Simulation summary

At the r2SCAN level, α-quartz GeO2 (P3121) shows a heat of formation of -1.7 eV per atom. When GeO2 (P3121) is measured, the formation enthalpy is -131.7 kcal/mol (quartz type).